Crystal & System & Theory & Remark & Initial-state Zn 1s binding-energy shift (relative to its element's mean in the defect-free film) [eV] & Initial-state Zn 1s binding-energy shift (relative to the same atom without the defect) [eV] \\
\hline
amorphous InGaZnO₄ quenched at 3 K/ps & Zn atom (bonded to 4 O; 3.74 Å from the defect) at an O vacancy holding two H (charge +2; as one H on metal and a hydroxyl; the missing O was bonded to 3 In and 1 Zn; nearest metals In at 2.1 Å, In at 2.1 Å, In at 2.6 Å, Zn at 2.7 Å and Ga at 3.2 Å) & DFT-r2SCAN & not checked against measurements; a learned potential made the glass; without the cell's charged background, about 0.2 eV higher per unit of positive charge; with the core hole its sign may differ & -0.02 & 0.18 \\